According to PBEsol, a (110) slab of CuP₂ (copper diphosphide) (space group P2₁/c, No. 14) (3.5 Å film) has an E_surf of 0.87 J m-2.